First-principles data

GAM gives monoclinic In3AlN2As2 in Pm a N(E) within ~0.4 eV of EF of 0.110 states/eV per atom.
r2SCAN predicts that the Al_Zn defect in tetragonal V2Ir3Zn in P4/mmm (1 in 4) has a N(E) within ~0.4 eV of EF of 0.795 states/eV per atom.
PBEsol+SOC gives the Nb_Mg defect in cubic magnesium dioxide (1 in 8) a M_tot per cell of 3 μB, a maximum local spin moment of 0.614 μB and a magnitude of the largest atomic orbital magnetic moment of 0.003 μB.
r2SCAN predicts that the (10-10) surface of LaRuZn in P-62m (18.0 Å film) has an average nearest-neighbor distance of 2.653 Å, a slab thickness between the outermost nuclei of 17.24 Å and a shortest interatomic contact of 2.530 Å.
LDA predicts that rhombohedral V8Ga4B3C in R3m (remark: doubtful: it includes the strain energy of another functional's geometry) has a formation energy per atom of -0.41 eV per atom.
PBEsol gives SrMg2Ir2 in I4/mmm a formation energy per atom of -0.17 eV per atom.
r2SCAN predicts that the Pb_Ga defect in trigonal Ba2Mg6Ga3 in P31m (1 in 9) has a lattice parameter along the a axis of 8.700 Å, a unit-cell edge length c of 4.678 Å, a ⟨d⟩ from the doped site to its 5 NNs of 2.985 Å and a relative change in volume per atom of 1.217 %.
PBEsol gives the In_Zn defect (site 2 of 2) in rhombohedral ScZn2BiO6 in R3 (1 in 8) a substitution energy of -0.25 eV.
DD-RSH-CAM predicts that the Rb_Cs defect (9-fold site) in Cs3HSe2O8 phase III (1 in 6) (remark: doubtful: the cells may differ in a second way, such as a distortion that only some of them made, so their differences needn't come from the stated change) has a calculated widest gap in the density of states around EF of 8.854 eV and a calculated energy of the lowest unoccupied state relative to the highest occupied state of 8.854 eV.
r2SCAN gives a (010)-oriented surface of monoclinic Zr2Mo3Ge4 in P21/c (10.2 Å film) a N(E) within ~0.2 eV of EF of 0.572 states/eV per atom.
PBEsol gives the Zn_In defect in orthorhombic CoCuIn in Cmcm (1 in 8) a N(E) within ~0.4 eV of EF of 0.788 states/eV per atom, a M_tot per cell of 0.026 μB and a maximum local spin moment of 1.319 μB.
mBEEF predicts that the Au_Ag defect in tetragonal AgCd2InSe4 in I-42m (1 in 4) (remark: doubtful: it includes the strain energy of another functional's geometry) has a substitution energy of 0.68 eV.
r²SCAN+rVV10 gives a neutral Ir vacancy (site 3 of 3) in Ir3NiSi2 in P-4m2 (24-atom cell) a N(E) within ~0.4 eV of EF of 0.563 states/eV per atom.
r2SCAN gives Nb3Ni5Sb5 in C2 a calculated widest gap in the density of states around EF of 0.542 eV and a calculated energy of the lowest unoccupied state relative to the highest occupied state of 0.542 eV.
PBEsol predicts that the Si_As defect in Th3P4-type Pa3As4 (1 in 16) has a substitution energy of 1.14 eV.
revTPSS predicts that the neutral P_Al defect (site 1 of 2) in monoclinic In3GaAl2P6 in Pm (24-atom cell, from the pure elements) (remark: doubtful: it includes the strain energy of another functional's geometry) has an E_f of 3.10 eV.
DD-RSH-CAM predicts that anatase (titanium(IV) oxide) has a calculated widest gap in the density of states around EF of 4.646 eV and a calculated energy of the lowest unoccupied state relative to the highest occupied state of 4.646 eV. In experiments on it, the band gap is 3.2 eV (anatase, bulk).
rVV10 gives the (0001) surface of UPt3 in P63/mmc (7.4 Å film) a total magnetic moment per atom of 0.41 μ_B/atom.
MACE-MPA-0 (machine-learned potential) predicts that Sr4Pb4S4TeSe3 in R3m has a c44 of 31.51 GPa, a largest normal-mode wavenumber at the simulation cell's Brillouin-zone center of 192.3 cm⁻¹, a formation energy referenced to the R3m phases of SrPbSSe and SrPbSTe of 9.883 meV atom⁻¹, a Poisson's ratio νH in the Hill approximation of 0.252, an aggregate compressional wave velocity VP of 3.580 km/s and a transverse acoustic velocity vT in polycrystalline form of 2.062 km/s.
PBEsol gives the neutral Vac_B defect in orthorhombic Fe2CoPtB2 in Fmm2 (36-atom cell, from the pure elements) an E_f of 0.72 eV.
r²SCAN-L gives the (110) surface of AlVO4 in Cmcm (9.1 Å film) a conduction band minimum below the vacuum level of 6.44 eV.
rVV10 gives trigonal Li2IrI6 in P-31m a largest normal-mode wavenumber at the simulation cell's Brillouin-zone center of 236.6 cm⁻¹.
r²SCAN+rVV10 predicts that a (100)-oriented surface of orthorhombic yttrium nickelate in Pnma (8.2 Å film) has a calculated bandgap of 0.00 eV.
r²SCAN+D3(BJ) predicts that a (10-10)-oriented surface of hexagonal Ca2Cu3Ga in P63/mmc (13.8 Å film) has a N(E) within ~0.2 eV of EF of 0.439 states/eV per atom.